First-principles data

crystal & theory & remark & conduction band offset ΔE$_{c}$ (positive if lower in the substrate) [eV] \\
\hline
MgSiAs$_{2}$(001) (I$\bar{4}$2d)/AlInP$_{2}$(001) (P$\bar{4}$m2) [zincblende (100)] heterojunction, fit 3 & HSE06 hybrid DFT & not checked against measurements & -0.06 \\
Bi$_{12}$GeO$_{20}$(100) (I23)/GaN(100) (F$\bar{4}$3m) heterojunction & r2SCAN+rVV10 with HSE06 band edges & this method missed its lab check & -0.21 \\
Bi$_{2}$GeTe$_{4}$(0001) (R$\bar{3}$m)/Si$_{3}$N$_{4}$(10$\bar{1}$0) (P6$_{3}$/m) heterojunction & r2SCAN+rVV10 with HSE06 band edges & this method missed its lab check & -4.33 \\
P4/nmm BiOCl(001) on R-3m RbHoS2(10-11) & r2SCAN+rVV10 with HSE06 band edges & 4f levels left out; this method missed its lab check & -2.78 \\
CuCl(110) (F$\bar{4}$3m)/Si$_{3}$Ge(112) (P$\bar{4}$m2) [diamond structure (110)] heterojunction & r2SCAN+rVV10 with HSE06 band edges & this method missed its lab check & 0.49 \\
CsF(100) (Fm$\bar{3}$m)/PbSe(100) (Fm$\bar{3}$m) heterojunction & r2SCAN+rVV10 with HSE06 band edges & this method missed its lab check & 3.15 \\
Pnma Sr3GeO(010) on I4/mmm CaO2(001) & r2SCAN+rVV10 with HSE06 band edges & - & -0.12 \\
BiInO$_{3}$(010) (Pna2$_{1}$)/As$_{2}$Se$_{3}$(010) (P2$_{1}$/c) heterojunction & r2SCAN+rVV10 with HSE06 band edges & - & 0.27 \\
LaYO$_{3}$(100) (Pnma)/AlGaAs$_{2}$(001) (P$\bar{4}$m2) [zincblende (100)] heterojunction & r2SCAN+rVV10 with HSE06 band edges & this method missed its lab check & 1.21 \\
I41/amd HfSiO4(100) on Fm-3m PbSe(110) & r2SCAN+rVV10 with HSE06 band edges & this method missed its lab check & 3.31 \\
P-4m2 AlGaAs2(112) [zincblende (110)] on Cmc21 Bi2GeO5(100) & r2SCAN+rVV10 with HSE06 band edges & this method missed its lab check & 1.08 \\
Ge(100) (Fd$\bar{3}$m)/Pb$_{2}$ZrTiO$_{6}$(110) (I4mm) [perovskite (100)] heterojunction & r2SCAN+rVV10 with HSE06 band edges & this method missed its lab check & 0.50 \\
Si$_{3}$N$_{4}$(10$\bar{1}$0) (P31c)/PbTe(110) (Fm$\bar{3}$m) heterojunction & r2SCAN+rVV10 with HSE06 band edges & this method missed its lab check & 4.06 \\
Na$_{3}$AgO$_{2}$(001) (Ibam)/BiOF(001) (P4/nmm) heterojunction & r2SCAN+rVV10 with HSE06 band edges & this method missed its lab check & 2.20 \\
PbTe(111) (Fm$\bar{3}$m)/ZnS(0001)A (P6$_{3}$mc) [4H polytype] heterojunction & r2SCAN+rVV10 with HSE06 band edges & this method missed its lab check & -1.19 \\
Fm-3m PbTe(111) on P-3m1 PtS2(0001) & r2SCAN+rVV10 with HSE06 band edges & this method missed its lab check & -0.03 \\
F-43m AlP(111)A on I4/mcm TlInSe2(100) & r2SCAN+rVV10 with HSE06 band edges & this method missed its lab check & -0.45 \\
BiF$_{3}$(101) (Pnma)/Ge$_{4}$As$_{2}$Te$_{7}$(0001) (R$\bar{3}$m) heterojunction & r2SCAN+rVV10 with HSE06 band edges & this method missed its lab check & 0.68 \\
I4/mmm CaO2(001) on R-3c MgCO3(10-14) & r2SCAN+rVV10 with HSE06 band edges & this method missed its lab check & -0.44 \\
PbS(100) (Fm$\bar{3}$m)/Ba$_{5}$Ta$_{4}$O$_{15}$(0001) (P$\bar{3}$m1) heterojunction & r2SCAN+rVV10 with HSE06 band edges & this method missed its lab check & -1.19 \\
PbS(111) (Fm$\bar{3}$m)/Cu$_{3}$PSe$_{4}$(010) (Pmn2$_{1}$) heterojunction & r2SCAN+rVV10 with HSE06 band edges & this method missed its lab check & 0.05 \\
CsPbCl$_{3}$(110) (Pm$\bar{3}$m)/La$_{2}$Hf$_{2}$O$_{7}$(110) (Fd$\bar{3}$m) heterojunction & r2SCAN+rVV10 with HSE06 band edges & this method missed its lab check & -2.37 \\
ErNiSb(110) (F$\bar{4}$3m)/BiAlO$_{3}$(11$\bar{2}$0) (R3c) heterojunction & r2SCAN+rVV10 with HSE06 band edges & 4f levels left out & -0.39 \\
Fm-3m PbSe(111) on P31c Si3N4(10-10) & r2SCAN+rVV10 with HSE06 band edges & this method missed its lab check & -4.63 \\
ZnSnP$_{2}$(110) (I$\bar{4}$2d)/SiGe(110) (F$\bar{4}$3m) heterojunction & r2SCAN+rVV10 with dielectric-dependent hybrid r2SCAN band edges & not checked against measurements & 0.18 \\
R-3m Al4C3(0001) on I4/mmm Bi2O2Te(112) & r2SCAN+rVV10 with HSE06 band edges & - & 1.67 \\
PbSe(100) (Fm$\bar{3}$m)/Sr$_{3}$Ti$_{2}$O$_{7}$(001) (I4/mmm) heterojunction & r2SCAN+rVV10 with HSE06 band edges & this method missed its lab check & -1.69 \\
TiPtSn(110) (F$\bar{4}$3m)/BiInO$_{3}$(010) (Pna2$_{1}$) heterojunction & r2SCAN+rVV10 with HSE06 band edges & - & -0.75 \\
Fm-3m ZrO2(110) on I23 Bi12SiO20(110) & r2SCAN+rVV10 with HSE06 band edges & this method missed its lab check & 0.96 \\
Bi$_{2}$In$_{4}$S$_{9}$(001) (P2$_{1}$/m)/Sr$_{3}$P$_{4}$(010) (Fdd2) heterojunction & r2SCAN+rVV10 with HSE06 band edges & this method missed its lab check & -0.68 \\
Bi$_{2}$O$_{3}$(010) (P2$_{1}$/c)/CuAlO$_{2}$(01$\bar{1}$2) (R$\bar{3}$m) heterojunction & r2SCAN+rVV10 with HSE06 band edges & this method missed its lab check & -0.95 \\
F-43m BP(110) on Fm-3m PbS(100) & r2SCAN+rVV10 with HSE06 band edges & this method missed its lab check & 0.90 \\